Simulation summary

Formula; Symmetry; Theory; Average volume per atom [Å^3/atom]
Ta₂MnNi₉; #123; DFT (r2SCAN); 11.8